{"compound": "ThCr2Si2-type LaCo2Si2", "space_group": "I4/mmm", "system": "(001) surface", "method": "learned potential, on a structure that it relaxed and DFT didn't", "MLIP adsorption energy of N (MLIP-relaxed structure, no DFT relaxation) [eV]": -1.50}